Simulation summary

Formula & Space group & Theory & Result \\
\hline
SnY2N & No. 194 & DFT-PBEsol & elastic constant C33 195.3 GPa; elastic constant C44 64.46 GPa; Poisson's ratio (Hill average) 0.241; longitudinal speed of sound in a polycrystal 5.381 km/s; transverse speed of sound in a polycrystal 3.145 km/s; elastic Debye temperature 381.4 K \\
NbTaTi2N4 & No. 139 & DFT-PBEsol & elastic constant C33 728.0 GPa; elastic constant C44 128.7 GPa; Poisson's ratio (Hill average) 0.264; longitudinal speed of sound in a polycrystal 7.991 km/s; transverse speed of sound in a polycrystal 4.523 km/s; elastic Debye temperature 696.4 K \\
Co3Ti2Y & No. 123 & DFT-PBEsol & elastic constant C33 263.7 GPa; elastic constant C44 42.06 GPa; Poisson's ratio (Hill average) 0.340; longitudinal speed of sound in a polycrystal 5.656 km/s; transverse speed of sound in a polycrystal 2.784 km/s; elastic Debye temperature 384.4 K \\
SnTiZr & No. 189 & DFT-PBEsol & elastic constant C33 146.7 GPa; elastic constant C44 78.20 GPa; Poisson's ratio (Hill average) 0.296; longitudinal speed of sound in a polycrystal 5.296 km/s; transverse speed of sound in a polycrystal 2.849 km/s; elastic Debye temperature 347.1 K \\
ZnMn2Zr3 & No. 123 & DFT-PBEsol & elastic constant C33 194.2 GPa; elastic constant C44 12.98 GPa; Poisson's ratio (Hill average) 0.397; longitudinal speed of sound in a polycrystal 4.906 km/s; transverse speed of sound in a polycrystal 2.024 km/s; elastic Debye temperature 268.6 K \\
NiCoTaSi3 & No. 160 & DFT-PBEsol & elastic constant C33 333.6 GPa; elastic constant C44 75.33 GPa; Poisson's ratio (Hill average) 0.298; longitudinal speed of sound in a polycrystal 6.324 km/s; transverse speed of sound in a polycrystal 3.394 km/s; elastic Debye temperature 470.3 K \\
Cd2PtPd3 & No. 123 & DFT (r2SCAN) & elastic constant C33 189.3 GPa; elastic constant C44 81.46 GPa; Poisson's ratio (Hill average) 0.356; longitudinal speed of sound in a polycrystal 4.167 km/s; transverse speed of sound in a polycrystal 1.971 km/s; elastic Debye temperature 260.8 K \\
ZnNi12Sb3 & No. 123 & hybrid DFT (HSE06) & elastic constant C33 259.7 GPa; elastic constant C44 101.2 GPa; Poisson's ratio (Hill average) 0.306 \\
MoNb2Si & No. 131 & DFT (r2SCAN) & elastic constant C33 424.6 GPa; elastic constant C44 105.0 GPa; Poisson's ratio (Hill average) 0.268; longitudinal speed of sound in a polycrystal 6.763 km/s; transverse speed of sound in a polycrystal 3.808 km/s; elastic Debye temperature 502.4 K \\
Ir3PtGa4 & P4/mmm & DFT-PBEsol & elastic constant C33 274.8 GPa; elastic constant C44 42.26 GPa; Poisson's ratio (Hill average) 0.380; longitudinal speed of sound in a polycrystal 4.446 km/s; transverse speed of sound in a polycrystal 1.958 km/s; elastic Debye temperature 272.9 K \\
Ca2MgAg3 & P-3m1 & DFT-PBEsol & elastic constant C33 82.71 GPa; elastic constant C44 9.05 GPa; Poisson's ratio (Hill average) 0.372; longitudinal speed of sound in a polycrystal 3.532 km/s; transverse speed of sound in a polycrystal 1.593 km/s; elastic Debye temperature 190.7 K \\
YTi2S4I & P4/mmm & DFT-PBEsol & elastic constant C33 86.49 GPa; elastic constant C44 14.92 GPa; Poisson's ratio (Hill average) 0.292; longitudinal speed of sound in a polycrystal 5.318 km/s; transverse speed of sound in a polycrystal 2.885 km/s; elastic Debye temperature 329.9 K \\
TlHgCsCl6 & No. 149 & DFT-PBEsol & elastic constant C33 14.70 GPa; elastic constant C44 5.46 GPa; Poisson's ratio (Hill average) 0.372; longitudinal speed of sound in a polycrystal 2.244 km/s; transverse speed of sound in a polycrystal 1.013 km/s; elastic Debye temperature 104.6 K \\
LaFeSi3 & I4mm & DFT-PBEsol & elastic constant C33 218.8 GPa; elastic constant C44 75.35 GPa; Poisson's ratio (Hill average) 0.245; longitudinal speed of sound in a polycrystal 6.318 km/s; transverse speed of sound in a polycrystal 3.669 km/s; elastic Debye temperature 475.6 K \\
AlGaSc2O6 & No. 148 & DFT (r2SCAN) & elastic constant C33 227.5 GPa; elastic constant C44 79.39 GPa; highest zone-centre vibration of the computed cell 715.6 cm⁻¹; Poisson's ratio (Hill average) 0.268; longitudinal speed of sound in a polycrystal 8.028 km/s; transverse speed of sound in a polycrystal 4.519 km/s \\
Al3NiRh2 & No. 123 & DFT-PBEsol & elastic constant C33 242.2 GPa; elastic constant C44 120.7 GPa; Poisson's ratio (Hill average) 0.310; longitudinal speed of sound in a polycrystal 6.444 km/s; transverse speed of sound in a polycrystal 3.382 km/s; elastic Debye temperature 482.8 K \\